compound & case & theory & remark & surface energy (mean of both faces, relative to the crystal and free H2O at 0 K) [J/m²] & energy change from the bare film (per H2O taken up, negative if favorable) [eV] \\
\hline
unsupported (11$\bar{2}$0) slab of corundum-type α-Ga$_2$O$_3$ (space group R$\bar{3}$c) containing 6 cation layers & indices for (a, b, c) = (5.0, 5.0, 13.4) Å, 4 H$_2$O(ads) per 39 Å² on each side & PBEsol on r2SCAN+rVV10 geometries & the same calculation in r2SCAN+rVV10 missed its lab check & -0.56 & -1.221 \\